{"compound": "dried amorphous SiO2, with strained, exposed Si and 1.4 free OH per nm²", "system": "reaction Si3H8 → SiH2(SiH3)* + SiH3* (opening one of the surface's Si-O bonds), 1.45 nm² cell, gas at 10 Pa", "method": "transition-state theory on optB88-vdW//r2SCAN+rVV10", "remark": "r2SCAN+rVV10 missed its lab check on sticking probabilities; one patch of a glass that a learned potential made; the slab has a lower form; with estimated vibrations", "log10 of the first-order rate constant for reaction of the adsorbed species, in s⁻¹, at 250 °C": 0.2}
{"compound": "β-Si3N4(0001) slab carrying 6.0 OH and 6.0 NH surface groups per nm²", "system": "reaction aniline → NHPh* + H* (by N-H scission, opening one of the surface's Si-N bonds), 1.50 nm² supercell, gas pressure 10 Pa", "method": "transition-state theory on ωB97M-V//r2SCAN+rVV10", "remark": "r2SCAN+rVV10 missed its lab check on sticking probabilities; the slab has a lower form; with estimated vibrations", "log10 of the first-order rate constant for reaction of the adsorbed species, in s⁻¹, at 250 °C": -15.2}
{"compound": "bare (0001) face of ruthenium", "system": "reaction HfCp(NMe2)3 → Hf(C5H5)(NMe2)2* + NMe2* (HfCp(NMe2)3 = (cyclopentadienyl)tris(dimethylamido)hafnium) at a full inhibitor layer of diethyl sulfide (bound by Et2S → C2H5S* + C2H5*; 2.5 per nm²), 1.57 nm² supercell, gas pressure 10 Pa", "method": "transition-state theory on rev-vdW-DF2//r2SCAN+rVV10", "remark": "not checked against measurements; from a constrained structure, not a true saddle; the inhibitors move aside, over an unknown barrier; with estimated vibrations", "log10 of the first-order rate constant for reaction of the adsorbed species, in s⁻¹, at 250 °C": -14.1}
{"compound": "non-crystalline HfO2 with 6.7 surface OH groups per square nanometer", "system": "reaction PhSH → SPh* + H* (by S-H scission; PhSH = benzenethiol), 1.19 nm² supercell, gas pressure 10 Pa", "method": "transition-state theory on rev-vdW-DF2//r2SCAN+rVV10", "remark": "this method missed its lab check on sticking probabilities; one patch of a glass that a learned potential made; with estimated vibrations", "log10 of the first-order rate constant for reaction of the adsorbed species, in s⁻¹, at 250 °C": 12.2}